{"compound": "amorphous InGaZnO_x (In/Ga/Zn molar ratio 1/2/1)", "system": "O atom (bonded to 1 In, 1 Ga and 1 Zn; 3.22 Å from the defect) at an O vacancy (charge +2; the missing O was bonded to 1 In, 2 Ga and 1 Zn; nearest metals Ga at 2.4 Å, Zn at 2.5 Å, In at 2.5 Å, Ga at 2.8 Å and Ga at 3.6 Å)", "method": "r2SCAN", "remark": "such values missed their lab check; a learned potential made the glass", "oxygen-17 quadrupolar coupling C_Q [MHz]": 4.91, "electric field gradient asymmetry parameter": 0.80}
{"compound": "H₂(ads) → 2 H(ads) on Rh(111)", "method": "rev-vdW-DF2", "remark": "not checked against measurements", "ΔE_r (each adsorbed species calculated separately) [eV]": -0.57}
{"compound": "Ti₂AlC", "space_group": "P6₃/mmc", "system": "O bound to the C vacancy", "method": "PBEsol on rescaled r²SCAN geometries", "remark": "not checked against measurements", "base-10 logarithm of the number of vacancies per host atom needed to bind half of the oxygen atoms at 100 °C": -41.5, "base-10 logarithm of the number of vacancies per host atom needed to bind half of the oxygen atoms at 400 °C": -23.2, "base-10 logarithm of the number of vacancies per host atom needed to bind half of the oxygen atoms at 800 °C": -14.7}
{"compound": "gaseous Ni(OMe)2⁺", "system": "quartet, cation of: dimethoxonickel", "method": "ωB97M-V//ωB97X-D3(BJ)", "remark": "the doublet is spin-contaminated, so the true gap may differ much; a ground state's spin is unsure", "electronic energy difference E(doublet) − E(quartet) [eV]": 0.01}
{"compound": "zinc-blende GaAs", "space_group": "F-43m", "system": "interstitial Fe, charge +1, 3 unpaired electrons", "method": "r2SCAN", "distance between Fe and its 3 nearest Ga neighbours [Å]": 2.56, "force constant k of the Fe–Ga stretch (3 nearest Ga atoms) [eV/Å²]": 2.7, "Fe–Ga distance (4th nearest Ga atom) [Å]": 2.60, "bond-stretching force constant k between Fe and its 4th closest Ga atom [eV/Å²]": 2.9, "distance between Fe and its 3 nearest As neighbours [Å]": 2.78, "force constant k of the Fe–As stretch (3 nearest As atoms) [eV/Å²]": 0.7}
{"compound": "C_N substitutional defect at the 180° DW on (213̄0) in wz-AlN", "system": "IDB* structure, kink-kink separation 2.5 cells, kink-mediated wall motion using the existing kinks, defect charge state q = -1, areal density 1/(82 Å²) on the wall", "method": "HSE06 on r²SCAN+rVV10 geometries", "remark": "not checked against measurements; uncorrected for its images' field, which can attract the wall", "E_b (wall step through the defect, easier direction) [eV]": 0.866, "energy barrier for the domain wall to step through the defect in the harder direction [eV]": 0.866, "overall energy barrier for the domain wall to pass the defect, easier direction [eV]": 1.087, "maximum cumulative energy rise as the domain wall passes the defect, harder direction [eV]": 1.098}
{"compound": "gas-phase reaction In(NH2)2(NMe2) → In(NH2)(NMe2) + NH2", "method": "a collision-limit estimate on CCSD(T)//PBE0-D3(BJ)", "remark": "not checked against measurements", "log10 of the upper-bound first-order rate constant (s⁻¹) in the high-pressure limit at 200 °C": -14.5, "log10 of the upper-bound first-order rate constant (s⁻¹) in the high-pressure limit at 300 °C": -8.8, "log10 of the upper-bound first-order rate constant (s⁻¹) in the high-pressure limit at 400 °C": -4.8}
{"compound": "gaseous TaCl3(OiPr)", "system": "name: trichloro(isopropoxo)tantalum", "method": "binary-encounter-Bethe (BEB) theory on Hartree-Fock orbitals with an ωB97M-V threshold", "remark": "not checked against measurements; Hartree-Fock's electronic state may differ from DFT's", "total ionization cross section at an incident electron energy of 50 eV [Å²]": 20.2, "total ionization cross section at an incident electron energy of 70 eV [Å²]": 21.6, "total ionization cross section at an incident electron energy of 100 eV [Å²]": 21.2, "total ionization cross section at an incident electron energy of 200 eV [Å²]": 16.9, "total ionization cross section at an incident electron energy of 500 eV [Å²]": 9.97, "total ionization cross section at an incident electron energy of 1000 eV [Å²]": 6.05}
{"compound": "NiAl", "space_group": "Pm3̄m", "system": "isolated 3.04 nm thick (110) slab, 15 layers of atoms, upper face decorated with ordered oxygen adatoms (8.6 nm⁻²), J ∥ [11̄0], T = 300 K", "method": "PBEsol on rescaled r²SCAN geometries", "remark": "not checked against measurements", "width-normalized ballistic conductance at ΔE_F = -0.2 eV [G₀/nm]": 22.5, "width-normalized ballistic conductance at ΔE_F = -0.1 eV [G₀/nm]": 23.5, "width-normalized ballistic conductance at ΔE_F = +0.1 eV [G₀/nm]": 24.5, "width-normalized ballistic conductance at ΔE_F = +0.2 eV [G₀/nm]": 25.4}
{"compound": "amorphous InGaZnO4 of low density (5.53 g/cm³)", "system": "O atom (bonded to 1 In, 1 Ga and 2 Zn; 2.94 Å from the defect) at interstitial H (charge +1; as a hydroxyl; nearest metals Zn at 2.5 Å, Zn at 2.5 Å, In at 2.8 Å, Zn at 3.4 Å and In at 3.5 Å)", "method": "HSE06 on r²SCAN geometries", "remark": "such values missed their lab check; a learned potential made the glass", "oxygen-17 quadrupolar coupling C_Q [MHz]": -2.78}
{"compound": "surface reaction CH₃N(CH)NH₂_ads → CH₃NCH_ads + NH₂_ads over Co(0001)", "method": "r²SCAN+rVV10//rev-vdW-DF2", "remark": "the same calculation in rev-vdW-DF2 missed its lab check", "barrier height from the adsorbed reactant to the transition state [eV]": 0.62}
{"compound": "gaseous MoCp(OMe)2", "system": "name: (cyclopentadienyl)dimethoxomolybdenum", "method": "ωB97M-V//ωB97X-D3(BJ)", "remark": "not checked against measurements; spin-contaminated", "vertical IP [eV]": 6.17}
{"compound": "Si–O bond cleavage in Si(OH)₃-OSiH₃ (a cluster model of SiO₂) by HCl in aqueous solution", "system": "with 3 extra water molecules treated explicitly, 1 mol L⁻¹ preassembled etchant, via an associative pathway", "method": "ωB97M-V/C-PCM//B3LYP-D4", "remark": "this method missed its lab check", "reactant-complex free energy at 25 °C, referenced to the free reactants [kJ mol⁻¹]": 16.4, "ΔG‡(TS1) relative to separated reactants (Si–Cl formation + 2 H transfers, 25 °C) [kJ mol⁻¹]": 82.4, "G_rel(TS2) at 25 °C (Si–O bond rupture, isolated reactants = 0) [kJ mol⁻¹]": 84.4, "free energy of the product complex with respect to the isolated reactants at 25 °C [kJ mol⁻¹]": 53.9}
{"compound": "the gas-phase dissociative electron attachment e⁻ + ZnH(OiPr) → Zn(OiPr)⁻ + H", "method": "PBE0-D3(BJ)//ωB97X-D3(BJ)", "remark": "not checked against measurements", "0 K thermochemical limit for the reaction [eV]": 1.65}
{"compound": "the reaction CH3C(CH3)N* → CH3C(CH2)N* + H* on Mo(111)", "method": "rev-vdW-DF2", "remark": "not checked against measurements", "ΔE_r (each adsorbed species calculated separately) [eV]": -0.51}
{"compound": "PtSi", "space_group": "Pnma", "system": "isolated 0.56 nm thick (100) slab, 8 atomic layers thick, terminated on each side by Si 0.96 Å above the next Pt plane before relaxation, current in the [001] direction at 300 K", "method": "PBEsol + non-self-consistent spin-orbit coupling on rescaled r²SCAN geometries", "remark": "not checked against measurements", "width-normalized ballistic conductance at ΔE_F = -0.2 eV [G₀/nm]": 4.76, "width-normalized ballistic conductance at ΔE_F = -0.1 eV [G₀/nm]": 4.08, "width-normalized ballistic conductance at ΔE_F = +0.1 eV [G₀/nm]": 2.84, "width-normalized ballistic conductance at ΔE_F = +0.2 eV [G₀/nm]": 2.29}
{"compound": "β-Ga₂O₃", "system": "Niᵢ migration, path: the lowest for long-range travel along one line, charge +1", "method": "r2SCAN", "remark": "a rival form or path lies close; not checked against measurements", "activation volume for migration (positive when the barrier increases with pressure) [Å3]": -0.4}
{"compound": "Cr(C₆H₆)₂ crystal", "system": "molecular crystal, space group Pa-3, 4 formula units per primitive cell", "method": "rev-vdW-DF2", "remark": "this method missed its lab check on differences between like compounds; melting and decomposition are ignored; this method overstates metal-organics' vapor pressures, on average over tenfold; this functional's sublimation energies depend on the pseudopotentials", "log10 VP (Pa, 25 °C)": -1.8, "log10 VP (Pa, 75 °C)": 0.4, "log10 VP (Pa, 125 °C)": 2.1, "log10 VP (Pa, 175 °C)": 3.4, "sublimation temperature at 1 Torr vapor pressure [K]": 399}
{"compound": "amorphous InGaZnO_x (In/Ga/Zn molar ratio 1/1/2)", "system": "Ga atom (bonded to 4 O; 3.32 Å from the defect) at interstitial H (charge +1; as a hydroxyl; nearest metals In at 2.5 Å, Zn at 2.5 Å, Zn at 2.5 Å, Ga at 2.9 Å and In at 3.2 Å)", "method": "r2SCAN", "remark": "such values missed their lab check; a learned potential made the glass; the sign means little, as η is near 1", "⁷¹Ga C_Q [MHz]": 13.4, "electric field gradient asymmetry parameter": 0.99}
{"compound": "amorphous Ta2O5 with 4.7 OH per nm²", "system": "reaction [C2H5O]* + MoO2Cl2 → Cl* + [C2H5O]MoO2Cl at a full inhibitor layer of ethanol (bound by EtOH + OH* → C2H5O* + H2O; 4.7 per nm²), less one molecule per cell,, 1.27 nm² cell, gas at 10 Pa", "method": "transition-state theory on HSE06-D3(BJ)//r²SCAN+rVV10", "remark": "not checked against measurements; no saddle was found; one patch of a glass that a learned potential made; the products lie above the transition state; the slab has a lower form; with estimated vibrations", "log10 of the probability of reaction per gas-surface collision at 400 °C": -0.3}
{"compound": "Ta", "space_group": "Im3̄m", "system": "under [221] uniaxial tensile stress", "method": "r2SCAN", "remark": "this method missed its lab check; in r2SCAN an instability sets in before the peak", "ideal tensile strength (first maximum of the true stress) [GPa]": 26.6, "σ_ideal/E": 0.141}
{"compound": "RhAl", "space_group": "Pm3̄m", "system": "decohesion between adjacent (100) planes, cleavage between adjacent Al and Rh planes spaced 1.49 Å apart", "method": "r2SCAN", "remark": "r2SCAN probably overstates the clean faces' magnetism", "max. atomic magnetic moment (rigid opening displacement δ = 3.6 Å) [Bohr magnetons]": 0.20, "largest site magnetic moment with the two halves moved rigidly far apart [Bohr magnetons]": 0.24}
{"compound": "reaction Ir(Me-amd)(CO)2* → Ir(CO)2* + Me-amd* on Si-terminated IrSi(011) (axes b < a < c)", "system": "Me-amd: N,N'-dimethylacetamidinate", "method": "r²SCAN+rVV10//rev-vdW-DF2", "remark": "this method puts whole depositions too far uphill", "ΔE_r (each adsorbed species calculated separately) [eV]": -0.98}
{"compound": "monoclinic HfO₂", "system": "Ti_Hf, charge +1, spin 1/2, about C1 symmetry, nucleus: Hf with 7 O at 2.03 to 2.23 Å, 2.23 Å from the atom with the most spin", "method": "PBEsol on HSE06 geometries", "remark": "hardly checked against measurements for such a metal; the isotropic part lacks core polarization", "¹⁷⁷Hf Fermi contact hyperfine interaction [MHz]": -10.2, "dipolar ¹⁷⁷Hf hyperfine coupling constant T (A∥ = a_iso + 2T) [MHz]": -0.28}